First-principles data

ZnSiN2 (zinc silicon nitride) (space group P3m1, #156), (11-20) surface plane, 4.6 Å slab by DFT-PBE (remark: doubtful: it includes the strain energy of another functional's geometry) → surface energy γ 1.2 J m-2
ordered W0.25Mo0.75S0.75Se1.25 (space group P3m1, #156), neutral S on the Se site (S_Se) (site 5 of 5), 36-atom supercell by HSE06@PBE → calculated maximum bandgap in the neighbourhood of the Fermi energy 0.913 eV, calculated E_gap (HOMO-LUMO) 0.913 eV
CuInSSe (space group R3m), (11-20) surface, 6.0 Å film by RPBE → conduction band minimum below the vacuum level 4.2 eV
β-hafnium nitride bromide by DFT (LDA) → calculated Eg (direct) 2.347 eV
cubic gallium nitride (110) surface, 4.8 Å slab by PBE+D3(BJ) → ionization energy 5.5 eV; vs measured: GaN (P63mc): ionisation energy = 7.5 eV (p-type; sum of electron affinity and band gap)
AlSc2Ga3N6 (10-10) surface (space group P31m, #157), 4.9 Å slab by DFT-PBE → calculated VBM–CBM gap 1.5 eV
CoCu (space group C2/m) by EAM (force field) → bulk modulus B0 140 GPa
PtSn3Se8 (space group C2/m, #12) by HSE06@PBE → calculated Eg (direct) 0.948 eV
B2 ZnTi (110) surface (space group Pm-3m, #221), 4.4 Å slab by DFT-HSE06 → work function φ 4.3 eV
ordered Zr0.25Ti0.75O2 (space group Cmmm, #65), neutral Ti-site vacancy (V_Ti) (site 2 of 2), 24-atom supercell by r2SCAN+D3(BJ) → M_tot per cell 3.976 μB, maximum spin magnetic moment on a single atom 1.151 μB
ordered Hf0.5Ti0.5NiSn (space group Pmn2_1, #31), Bi at the Sn position (Bi_Sn) (next to 4 Hf, 4 Ni and 2 Ti), substitution level 1/8 by DFT (LDA) (remark: doubtful: it includes the strain energy of another functional's geometry) → energy of substitution 1.0 eV
TiNbGe4 (space group F222), (110) surface, 4.4 Å film by DFT-PBE → surface energy γ 1.6 J m-2
Ni6PtFe (space group P4/mmm, #123), neutral Ni-site vacancy (V_Ni) (next to 8 Ni and 4 Pt), vs. pure elements, 32 atoms/cell by DFT-PBEsol → defect formation energy 1.5 eV
CuNiCo (space group Imm2, #44) by DFT-PBE → DOS within ~0.2 eV of EF 1.192 states/eV per atom, Fermi velocity averaged over the Fermi surface 2.316 10⁵ m/s, spin polarisation near the Fermi level -73.52 %, maximum spin magnetic moment on a single atom 1.648 μB
In2Zn (space group I4/mcm, #140) by DFT-PBEsol (remark: doubtful: the k-mesh, or the interpolation on it, may be too coarse) → lattice parameter a 7.003 Å, lattice constant c 5.261 Å
CoBr2, sheet by DFT-r2SCAN → magnetic moment per atom 1.0 μB per atom